monoclinic Co1 Ge1 La2 Si1 (Cm, #8) | r2SCAN meta-GGA | average distance between Ge and its 2 nearest neighbours 2.496 angstrom | average distance between Si and its 2 nearest neighbours 2.407 angstrom